Compound, Symmetry, Functional, Weight gain in the first step of aluminum uptake [%]
NiNaSbO4, "Imma, no. 74", r²SCAN, 7.4
AuTl2, I4/mcm, r²SCAN, 2.5
In2La6C, "Fm-3m, no. 225", r²SCAN, 1.7
In2Sc5Si, "I4/mcm, no. 140", r²SCAN, 14.9